PbCu2Te3 (Imm2, no. 44); DFT-HSE06; theoretical energy band gap: 0.00 eV
Be15ZnSi16As32 (I-4, no. 82); r2SCANh; theoretical energy band gap: 1.76 eV
CaGe4O9 (P321); DD-RSH-CAM with spin-orbit coupling; theoretical energy band gap: 7.15 eV
Cu2MgSiS4 (Pmn21, no. 31); DFT-HSE06; theoretical energy band gap: 3.07 eV; vs observed: band gap = 3.2 eV (orthorhombic)